{"compound": "Nb2Mo3 intermetallic", "space_group": "R-3m", "system": "6 GPa", "method": "TM", "volume [Å³/atom]": 16}